First-principles data

Pt4Zn11Al [I4/mmm] by DFT-PBEsol -> compression modulus 151 GPa
tetragonal Ga6MoTi [P4/mmm] by DFT (r2SCAN) -> compression modulus 131 GPa
SrCaZr10Bi2N5 [Imm2] by DFT (r2SCAN) -> compression modulus 99 GPa
tetragonal CdCuGeLiS4 [I-4] by DFT (r2SCAN) -> compression modulus 57 GPa
tetragonal AlGeLiTe4 [I-4] by DFT (r2SCAN) -> compression modulus 22 GPa
tetragonal AuNb3 [P4/mmm] by DFT (r2SCAN) -> compression modulus 183 GPa
Cs3SbO3 [P213] by r²SCAN+rVV10 -> compression modulus 23 GPa
tetragonal Al10Ca2Ga4O32Sr10Te [I-4] by DFT (r2SCAN) -> compression modulus 94 GPa
orthorhombic O6Pa2Sr [Immm] by DFT (r2SCAN) -> compression modulus 191 GPa
cubic Al2CuPt [Fm-3m] by DFT-PBEsol -> compression modulus 171 GPa
orthorhombic GeS3Sc4 [Pnnm] by DFT (r2SCAN) -> compression modulus 96 GPa
monoclinic O9Ta2Zn4 [C2/c] by DFT (r2SCAN) -> compression modulus 159 GPa
K2NiF4-type calcium orthogermanate by DFT (r2SCAN) -> compression modulus 155 GPa
trigonal In8S7Se15W7 [P-3] by DFT (r2SCAN) -> compression modulus 27 GPa
orthorhombic zinc tantalate by DFT (r2SCAN) -> compression modulus 166 GPa
cubic FePdTi2 [Fm-3m] by DFT (r2SCAN) -> compression modulus 148 GPa
NiGe7V8O32 [Fmm2] by r²SCAN+U -> compression modulus 233 GPa
LaPd4As2 [P42/mnm] by DFT (r2SCAN) -> compression modulus 136 GPa
monoclinic magnesium chromate (MgCrO4) [C2/m] by DFT (r2SCAN) -> compression modulus 95 GPa
LT-magnesium nickel hydride by DFT (r2SCAN) -> compression modulus 58 GPa
Hg2Cd2Te3Se [Pmm2] by r²SCAN+rVV10 -> compression modulus 45 GPa
cubic InNbNi2 [Fm-3m] by DFT (r2SCAN) -> compression modulus 183 GPa
monoclinic Ni2Pt [P2/m] by DFT (r2SCAN) -> compression modulus 213 GPa
monoclinic GaIn2N3 [Cm] by DFT (r2SCAN) -> compression modulus 157 GPa